Calculated properties

[hybrid DFT (HSE06)] In₃GaAl₂As₅P in Cm: energy relative to the composition-weighted average of In₃GaAl₂As₆ and In₃GaAl₂P₆ in their Cm forms = -0.207 meV/atom
[hybrid DFT (HSE06)] In₃GaAl₂AsP₅ in Cm: energy relative to the composition-weighted average of In₃GaAl₂As₆ and In₃GaAl₂P₆ in their Cm forms = 7.035 meV/atom